At the r2SCAN+rVV10 level, the reaction HF(g) → HF(surface, split or whole) on hydroxylated α-Al2O3(1-102), with 4.1 terminal OH and 4.1 bridging OH per nm², after adsorbing 3.3 HF per nm² (lateral cell area of 1.22 nm²) (remark: not checked against measurements; the starting surface has a lower form) shows a mean reaction energy (from zero up to this coverage) of -2.49 eV and a mean reaction energy (from 1.6 per nm² up to this coverage) of -2.36 eV. At the r²SCAN level, W on Nb's site in NbAl3 (I4/mmm) shows a Bader charge of W of -3.12 e, a magnetic moment of W of 0 μB, a relaxation volume of -4.7 Å³ and a shortest W-Al distance of 2.70 Å. According to rev-vdW-DF2, N2H4 on Mo(321) with 5.4 preadsorbed I atoms per nm² (simulation cell of 1.11 nm² in the surface plane) has a net Bader charge on the adsorbate of 0.04 e, a work function change on adsorption of -0.17 eV and a highest harmonic wavenumber of the adsorbate of 3301 cm-1. According to rev-vdW-DF2, the reaction Ru(Me-amd)2(CO)2* → Ru(CH3NC(CH3)NCH2)(Me-amd)(CO)2* + H* on Ru(10-15) precovered with 5.9 CO per nm² (1.69 nm² cell, Me-amd: N,N'-dimethylacetamidinate) (remark: this method missed its lab check on clean surfaces' barriers) has an activation barrier from the adsorbed reactant of 0.82 eV. According to GGA-PBEsol, the band of the antisymmetric C-H stretch of CH3 bonded to N (the lower in wavenumber of 2 such; 3 modes per cell) at the reacting site after the step O-SiMe3* + Sn(NMe2)4 → O-Sn(NMe2)3* + SiMe3(NMe2) (earlier: SiMe3(NMe2) binds at O-H and loses NMe2 as HNMe2) on alpha-cristobalite SiO2 (101) surface carrying 4.9 × 10¹⁴ single silanols/cm² (lateral cell size 1.6 nm²) (remark: the product may have lower forms) has a mean length of the stretching bonds of 1.107 Å. At the PBEsol on rescaled r2SCAN geometries level, a free-standing 1.17 nm thick (101) film of Ta2Si (I4/mcm) (18 atomic layers, both faces Ta-terminated and cut 0.34 Å above the next Si layer, 300 K, current along [010]) (remark: not checked against measurements) shows a ballistic conductance per width (Fermi level shifted by -0.2 eV) of 4.69 G₀/nm, a ballistic conductance per width (Fermi level shifted by -0.1 eV) of 4.54 G₀/nm, a ballistic conductance per width (Fermi level shifted by +0.1 eV) of 4.30 G₀/nm and a ballistic conductance per width (Fermi level shifted by +0.2 eV) of 4.49 G₀/nm. According to r²SCAN, an In atom (bonded to 4 O; to 5 O without the defect; 2.41 Å from the defect) at an O vacancy holding two H (charge +2; as one H on metal and a hydroxyl; the missing O was bonded to 2 In and 1 Ga; nearest metals Ga at 1.9 Å, In at 2.3 Å, In at 2.4 Å, In at 3.4 Å and Ga at 3.5 Å) in amorphous In-Ga oxide (In:Ga = 1:2) (remark: such values missed their lab check, which had only other elements; a learned potential made the glass; includes a lasting rearrangement of the glass) has a quadrupole coupling C_Q of ¹¹⁵In of 436 MHz and a field-gradient asymmetry η of 0.42. At the ωB97M-V/SMD//B3LYP-D4 with no outer waters level, the aqueous conversion of [TiCl2(OH)2(H2O)2]⁻ (distorted octahedral, doublet) to [TiCl2(OH)2]⁻ (tetrahedral, doublet) (water in the balanced reaction taken as liquid) (remark: not checked against measurements) shows a standard Gibbs energy change at 25 °C of 13.4 kJ/mol. According to HSE, Al on Zr's site next to Ge on Zr's site in monoclinic ZrO2 (P21/c) (charge 0, spin 1/2, about C1 symmetry, nucleus: Al with 6 O at 1.88 to 2.01 Å, part of the defect, 1.93 Å from the atom with the most spin) (remark: a lower, rearranged state exists; the isotropic part lacks core polarization) has an isotropic ²⁷Al hyperfine coupling a of -21.6 MHz and an axial ²⁷Al hyperfine coupling b (A∥ = a + 2b) of 1.13 MHz. At the r²SCAN level, the F-43m phase of GaP with Si-for-Ga substitution at 6.25% of the Ga positions (doping level 1.5×10²¹ cm⁻³) (neutral dopants in a periodic supercell, undoped r2SCAN lattice parameters, without SOC) (remark: the same calculation in HSE06 missed its lab check) shows a computed change in the band gap on doping (between the host-like band edges) of -0.045 eV. At the PBEsol ΔSCF on r2SCAN+rVV10 geometries level, a W atom (in F5W; bonded to 5 F, and to O of the surface) of the adsorbed product of the step O-H* + WF6 → O-WF5* + HF on hydroxylated bixbyite In2O3(111), with 3.4 bridging OH per nm² (coverage 0.56 per nm²) (remark: its lab check passed, but had no case like this; its calibration, in a metal, may not carry over; the product may have lower forms; less sure, as electrons probably drifted into a level that the hole pulls down; functionals disagree widely; less sure for a transition metal in a compound) shows a core-level W 4f7/2 binding energy (from the vacuum level of the adsorbate-free surface, calibrated to one measured line) of 40.60 eV. At the r2SCAN+rVV10 level, a Cl atom (bonded to Zr; one of 2 alike) of intact adsorbed ZrCl4 on (0001) surface of AlN with three fluorine atoms for every four outermost aluminum atoms (1.00 nm⁻² coverage) (remark: the slab has an unscreened polarization field; a bond of the surface opens) shows a bond length Cl-Zr of 2.30 Å and a height above the adsorbate-free surface's top heavy atom of 2.9 Å. At the RPBE on r2SCAN geometries level, Y on Ir's site in amorphous Ir45Ta55 (mean over sites) (remark: not checked against measurements; a learned potential made the glass; only 2 sites gave a value) shows a substitution energy (against bulk Y and bulk Ir) of 2.29 eV. According to HSE06 on r2SCAN geometries, a recoiling Al atom in cubic AlAs (F-43m) (E_PKA = 24.8 eV, single run, coordination 4 As, 144-atom box, 0 K, recoil angle ≈3° to [100] and 53° to a PKA-to-neighbor bond vector, impact parameter b = 1.8 Å for As 4.3 Å ahead) (remark: not checked against measurements) has an energy stored in the relaxed damage of 6.75 eV. At the HSE06 (relaxed in HSE06) level, substitutional Cl on the O site in amorphous In-Zn-O (In:Zn = 1:3) (O site originally coordinated by three Zn at 1.95, 1.98 and 2.01 Å and one In at 2.22 Å) (remark: a learned potential made the glass; not checked against measurements; one site in one model) shows a Fermi level, counted upwards from the conduction band minimum, at which the ion takes two electrons and parts into a neutral O vacancy and a distant ion (charge +1) of 0.97 eV. According to HSE06 on r2SCAN geometries, an O atom (bonded to 2 Ga and 1 Zn; 2.65 Å from the defect) at interstitial H (charge -1; as a hydroxyl; nearest metals Zn at 2.5 Å, Ga at 2.5 Å, Zn at 2.6 Å, Ga at 2.7 Å and Zn at 2.8 Å) in a-Ga-Zn-O (cation ratio Ga:Zn = 1:2) (remark: such values missed their lab check; a learned potential made the glass; it may ionize in a larger cell; metals trap two of the electrons, and in HSE06 such forms are almost never as stable as charge +1) has a quadrupole coupling C_Q of ¹⁷O of 5.11 MHz. At the LDA on r2SCAN+rVV10 geometries level, a metal-ferroelectric-metal stack of (111)-oriented Pca2_1 Hf0.5Zr0.5O2 and Pt(111) electrodes at zero bias (6 cation planes thick, ordered alloy, fcc Pt strained to fit the film, abrupt single-domain model, polarization counted from cubic fluorite, with Nb in place of all the outermost cations and 1/2 O added for each outermost cation at its top interface, at the top electrode) (remark: the same calculation in r2SCAN+rVV10 missed its lab check; an electrode reconstructed; rough, as the potential in the film isn't linear; includes any change in the interface's bonding) shows a change in the electron barrier on polarization switching (pointing away from the electrode minus toward it) of 0.03 eV. At the HSE level, Zn on Si's site next to interstitial Cr in diamond cubic Si (Fd-3m) (charge 0, spin 2, about Cs symmetry, nucleus: Si with 3 Si at 2.34 to 2.38 Å, 1 Zn at 2.43 Å and 1 Cr at 2.70 Å, 2.7 Å from the atom with the most spin) shows a net spin on the atom (in its Voronoi cell) of 0.053 electrons, a net s spin on the atom (in its PAW sphere) of 0.001 electrons, a net p spin on the atom (in its PAW sphere) of 0.010 electrons and a net d spin on the atom (in its PAW sphere) of 0.003 electrons. At the r²SCAN level, a free-standing 1.86 nm thick (100) film of cubic ScAl (Pm-3m) (11 atomic planes, both outermost planes Al, [011] transport at 300 K) (remark: not checked against measurements) shows a ballistic conductance per width (Fermi level shifted by -0.2 eV) of 11.2 G₀/nm, a ballistic conductance per width (Fermi level shifted by -0.1 eV) of 10.6 G₀/nm, a ballistic conductance per width (Fermi level shifted by +0.1 eV) of 8.91 G₀/nm and a ballistic conductance per width (Fermi level shifted by +0.2 eV) of 8.70 G₀/nm. At the HSE06 on r2SCAN geometries level, an O atom (bonded to 4 Zn; 3.64 Å from the defect) at interstitial H (charge -1; as a hydroxyl; nearest metals Zn at 2.4 Å, Zn at 2.4 Å, Zn at 2.6 Å, Zn at 2.8 Å and In at 2.9 Å) in a-In-Zn-O (cation ratio In:Zn = 1:5) (remark: such values missed their lab check; a learned potential made the glass; it may ionize in a larger cell; metals trap two of the electrons, and in HSE06 such forms are almost never as stable as charge +1) shows a quadrupole coupling C_Q of ¹⁷O of -3.96 MHz. At the GGA-PBEsol level, Cd_Fe in alpha-Fe (remark: the same calculation in RPBE missed its lab check) shows a relaxation volume of 7.3 Å³, a slope of the formation energy with tensile biaxial strain in the (110) plane of -127 meV/% and a slope of the formation energy with tensile strain under uniaxial stress along [100] of -31 meV/%. According to r²SCAN, Os_Ti in rutile TiO2 (total spin moment of 1 μB in the -1 charge state and 0 μB in the -2 charge state) (remark: the spin is unsure; depends on the cell's size; the host also self-traps holes; such values missed their lab check) has an emission width at 0 K (hole capture at charge -2) of 0.38 eV. According to PBEsol on HSE06 geometries, Rh on Sn's site in rutile SnO2 (P42/mnm) (charge 0, spin 1/2, about D2h symmetry, nucleus: O with 1 Rh at 1.97 Å and 2 Sn at 2.10 Å, 1.97 Å from the atom with the most spin, mean of 2 alike) has an isotropic ¹⁷O hyperfine coupling a of -4.14 MHz, an axial ¹⁷O hyperfine coupling b (A∥ = a + 2b) of -17.6 MHz, a quadrupole coupling eQVzz/h of ¹⁷O of 5.55 MHz and a net spin on the atom (in its Voronoi cell) of 0.115 electrons. At the binary-encounter-Bethe (BEB) theory on Hartree-Fock orbitals with an ωB97M-V threshold level, gaseous TeCl(OEt) (name: chloro(ethoxo)tellurium) (remark: this method missed its lab check) shows a peak total electron-impact ionization cross section of 14.3 Å². At the r2SCAN on HSE06 geometries level, Mg_Si–Mg_Si in 4H-SiC (P63mc) (4H polytype, charge +1, spin 5/2, on the hexagonal site of Si and the quasi-cubic site of Si, about Cs symmetry, nucleus: C with 2 Si at 1.81 to 1.82 Å and 2 Mg at 2.06 to 2.08 Å, with the most spin) shows a net spin on the atom (in its Voronoi cell) of 0.665 electrons. At the r2SCAN ΔSCF level, Li_i–C_O in monoclinic Ga2O3 (charge -1, on the O site with 4 Ga at 1.87 to 2.07 Å, atom: Ga with 5 O at 1.92 to 2.20 Å, 1 C at 1.97 Å and 1 Li at 2.25 Å, 2.0 Å from the defect) (remark: such values missed their lab check, which had only other elements) shows a core-level Ga 2p binding-energy shift (relative to the same site in the perfect crystal) of -0.91 eV, a core-level Ga 2p binding-energy shift (relative to the mean over Ga's sites in the perfect crystal) of -0.96 eV, an initial-state part of the Ga 2p shift (relative to the same site in the perfect crystal) of -0.57 eV and a final-state (screening) part of the Ga 2p shift (relative to the same site in the perfect crystal) of -0.34 eV. At the DD-PBE0 on HSE06 geometries level, a vacancy of In next to interstitial H in zinc-blende InP (F-43m) (charge -1, spin 1/2, about Cs symmetry, nucleus: In with 4 P at 2.54 to 2.57 Å, 2.56 Å from the atom with the most spin, mean of 2 alike) (remark: the isotropic part lacks core polarization) shows an isotropic ¹¹⁵In hyperfine coupling a of -88.6 MHz and an axial ¹¹⁵In hyperfine coupling b (A∥ = a + 2b) of -2.28 MHz. According to r2SCAN+rVV10//rev-vdW-DF2, CH2C(a) → CH2(a) + C(a) on the iridium (100) surface (remark: not checked against measurements) has a reaction energy (each species adsorbed separately) of -0.19 eV. At the harmonic transition-state theory on r2SCAN+rVV10//rev-vdW-DF2 level, the reaction Ni(CH2CHCH2)(Cp)* → Ni(Cp)* + CH2CHCH2* on Si-terminated NiSi2(111) precovered with 5.2 CH2CHCH2 per nm² (simulation cell of 1.15 nm² in the surface plane) (remark: the same calculation in rev-vdW-DF2 missed its lab check on clean surfaces' barriers; the surface itself rearranges; the layer rearranges into a lower form than its reference; the barrier may be too high, as the path starts above the reactants' lowest state; counts from the reactant's rearranged layer; the top may be too high, as its layer is in a higher form than the reactant's; the search may have missed a lower arrangement of the layer; the path may rise further; a lower path may have been missed; only an estimate, as no saddle converged; may be too fast, as any rise to the separated fragments isn't counted) shows a log10 of the forward rate constant in s⁻¹ (200 °C) of -29.3, a log10 of the forward rate constant in s⁻¹ (300 °C) of -22.2 and a log10 of the forward rate constant in s⁻¹ (400 °C) of -17.2. According to r²SCAN, a Zn atom (bonded to 4 O; 3.58 Å from the defect) at an O vacancy holding one H (charge -1; as H on metal; the missing O was bonded to 2 In, 1 Ga and 1 Zn; nearest metals Ga at 1.8 Å, In at 2.1 Å, In at 2.2 Å, Zn at 2.2 Å and In at 3.5 Å) in amorphous In-Ga-Zn oxide (In:Ga:Zn = 5:1:3) (remark: such values missed their lab check; a learned potential made the glass; it may ionize in a larger cell; metals trap two of the electrons, and in HSE06 such forms are almost never as stable as charge +1; the sign means little, as η is near 1) has a quadrupole coupling C_Q of ⁶⁷Zn of -23.1 MHz and a field-gradient asymmetry η of 0.98. At the PBEsol on r2SCAN geometries level, Rh_Hf in hexagonal HfB2 (P6/mmm) (element-rich limits at μi = μi(pure element) or where a vacancy formation energy reaches zero, other compounds neglected) (remark: not checked against measurements; may not be converged with the cell's size) shows a solution energy (Hf-rich, Rh from bulk Rh) of 4.87 eV and a solution energy (B-rich, Rh from bulk Rh) of 1.63 eV. According to r2SCAN with HSE06 band edges, interstitial Mo in zinc-blende ZnS (F-43m) (remark: a lower state may be missing) has a zero phonon line (electron capture at charge +2) of 1.74 eV, a relaxation energy (electron capture at charge +2) of 0.30 eV, a mean phonon energy (electron capture at charge +2) of 28 meV, a lower bound on the Huang Rhys factor (electron capture at charge +2) of 10.6, a classical barrier to nonradiative capture (electron capture at charge +2) of 1.73 eV and an emission width at 300 K (electron capture at charge +2) of 0.31 eV.